Computed values

- diamond cubic Si (Fd-3m, No. 227), Cd on a lattice site, charge -1, spin 1/2, about Cs symmetry, nucleus: Si with 3 Si at 2.32 to 2.33 Å and 1 Cd at 2.61 Å, with the most spin: DD-PBE0 on HSE06 geometries (remark: sensitive to the k-mesh; the isotropic part lacks core polarization) isotropic HFCC of ²⁹Si -95.9 MHz, silicon-29 dipolar hyperfine coupling constant (A∥ − A_iso)/2 -38.5 MHz
- Al3 Sc1 (Pm-3m, No. 221), H substituting for Al in an off-center position: DFT-r2SCAN defect relaxation volume (216-site supercell) -0.7 Å³, separation between the defect atom and its nearest Al neighbour 1.78 angstrom, off-center displacement of the H defect atom 1.44 angstrom, Bader charge on the H point-defect atom -0.82 e
- Σ9 (114)[1-10] symmetric tilt grain boundary in CsCl-type NiAl: DFT-PBEsol (remark: not checked against measurements) interfacial energy of the grain boundary 1.042 J/m2
- the reaction Co(Me-amd)2* → Co(CH3NC(CH3)NCH2)(Me-amd)* + H* on Al/Co-terminated CoAl(110), Me-amd: N,N'-dimethylacetamidinate: rev-vdW-DF2 (remark: this method missed its lab check) activation energy from the adsorbed reactant 0.55 eV, Ea,app (from the gas-phase reactant) -3.13 eV
- OH-terminated amorphous SiO2 (4.1 OH nm⁻²), reaction O-H* + Ru(C6H6)(chd) → O-Ru(C6H6)(chd·H)* (Ru(C6H6)(chd) = (benzene)(1,3-cyclohexadiene)ruthenium) at a full inhibitor layer of bis(dimethylamino)dimethylsilane (bound by SiMe2(NMe2)2 + H* → SiC4H12N* + C2H7N; 2.1 per nm²), less one molecule per cell,, in-plane cell area 1.45 nm²: HSE06-D3(BJ)//r2SCAN+rVV10 (remark: not checked against measurements; from a constrained structure, not a true saddle; one patch of a glass that a learned potential made; the reference layer relaxed to a lower form; the slab has a lower form) transition-state level, with the zero of energy at the separated reactants 1.20 eV, reaction barrier from the adsorbed state 2.11 eV, inhibitor-induced shift in transition-state energy (inhibited minus uninhibited surface, each at its best site) 1.53 eV
- polar dissociation of an isolated TiCl(NH3) molecule to Ti(NH3)⁺ and Cl⁻ by electron impact: B2GP-PLYP-D3(BJ)//ωB97X-D3(BJ) (remark: not checked against measurements; a ground state's spin is unsure) reaction threshold energy from thermochemistry at 0 K 6.55 eV
- hydrogenated amorphous silicon carbide (SiC:H) with 42% H (modelled as Si40C44H60), one Ar atom, at one cell's bottleneck, in a ring of 9 Si and 9 C atoms, centred 1.56 Å from the nearest atom of the undisturbed glass, closest contact Ar to H 2.09 Å, at the transition state: r2SCAN+rVV10 (remark: the glass is a bond-switching model) highest harmonic frequency of the guest (host atoms fixed) 270 cm-1, ω_harm of the guest (2nd highest mode, fixed host) 150 cm-1
- a shorted capacitor of polar (Pca21) Hf0.5Zr0.5O2 (001) between Ti-ended TiN(111) electrodes, 8 cation planes thick, ordered alloy, rock-salt TiN strained to fit the film, abrupt single-domain model, polarization counted from cubic fluorite, with Ti in place of all the outermost cations at its top interface, at the top electrode: PBEsol on r2SCAN+rVV10 geometries (remark: the same calculation in r2SCAN+rVV10 missed its lab check; sensitive to spin; includes any change in the interface's bonding) switching-induced shift of the electron injection barrier (P away from minus toward the electrode) 0.52 eV
- Ce-doped HfO2 in the polar Pca2₁ phase, 12.5% of cation sites, with the dopants aggregated on neighbouring sites, Hf28Ce4O64 cell at its equilibrium lattice parameters: r2SCAN+rVV10 (remark: not checked against measurements) BH 220 GPa, shear modulus (Voigt–Reuss–Hill average) 109 GPa
- amorphous-phase ZrSiO4, one He atom, guest in the most stable position of one cell, its centre 2.71 Å from the nearest atom of the empty glass, nearest guest–host pair He–O at 2.72 Å: r2SCAN on r2SCAN+rVV10 geometries (remark: not checked against measurements; a learned potential made the glass) ΔE_sol (free gas → dissolved state, negative if exothermic) 0.08 eV
- reaction cyclo[C(CH3)CH2CH2CHCH]* → MeCpH* + H* on Pt(111), MeCpH: 1-methylcyclopentadiene: harmonic transition-state theory on optB88-vdW//rev-vdW-DF2 (remark: the same calculation in rev-vdW-DF2 missed its lab check on barriers) base-10 logarithm of the forward reaction rate constant in s⁻¹ at 200 °C 5.8, base-10 logarithm of the forward reaction rate constant in s⁻¹ at 300 °C 7.0, base-10 logarithm of the forward reaction rate constant in s⁻¹ at 400 °C 7.9, log10 of the backward rate constant in site⁻¹ s⁻¹ at 300 °C and unit coverages 4.7
- the gas-phase dissociative ionization e⁻ + WBr4 → WBr3⁺ + Br + 2 e⁻: ωB97M-V//ωB97X-D3(BJ) (remark: not checked against measurements; a ground state's spin is unsure) reaction threshold energy from thermochemistry at 0 K 11.24 eV
- clean Cu(111), HfI4 adsorbed on a full inhibitor layer of 3-hexyne (bound by hexyne → C6H9* + ½ H2; 2.7 per nm²), in-plane cell area 1.48 nm²: r2SCAN+rVV10 (remark: not checked against measurements; the inhibitors move aside, over an unknown barrier) E_ads of the molecule (negative = bound) -1.37 eV
- amorphous Si2N2O with 1.7 NH2, 3.4 OH and 3.4 NH per nm², reaction NH2* + aniline → NHPh* + NH3 (surface group's replacement), A_cell = 1.18 nm²: HSE06-D3(BJ)//r2SCAN+rVV10 (remark: not checked against measurements; a higher saddle may lie on the way; its edge-sharing tetrahedra may be unusually reactive; one patch of a glass that a learned potential made) reaction barrier with respect to the adsorbed initial state 1.65 eV, energy of the activated complex with the isolated reactants taken as zero 0.74 eV, activation barrier for the reverse reaction, starting from the adsorbed products 1.44 eV, overall barrier height including desorption, max(Ej − Ei) over all states i and later states j 1.65 eV
- amorphous In-Ga-Zn oxide (In:Ga:Zn = 10:1:1), O atom (bonded to 3 In and 1 Zn at 1.89 to 2.21 Å), defect-free, quenched sample 4: LAK on r2SCAN geometries (remark: such values missed their lab check; a learned potential made the glass) ¹⁷O NMR quadrupolar coupling parameter C_Q -0.50 MHz
- Rh1 Si3 Y2 (P63/mmc, No. 194), cell and coordinates from the r²SCAN meta-GGA: HSE06 + Boltzmann transport with a constant mean free path (remark: the same calculation in r2SCAN missed its lab check) ordinary RH (B ∥ a, B → 0, 295 K) 1.98 ×10⁻¹⁰ m³/C, normal Hall coefficient at 295 K in a weak magnetic field parallel to c (negative for n-type conduction) 22.0 ×10⁻¹⁰ m³/C, ordinary Hall coefficient R0 in the weak-field limit at 295 K, averaged over directions (negative for electron-like carriers) 8.65 ×10⁻¹⁰ m³/C